formula; space group; method; computed band-gap energy [eV]
MoRbCl6; R-3m, no. 166; HSE; 1.36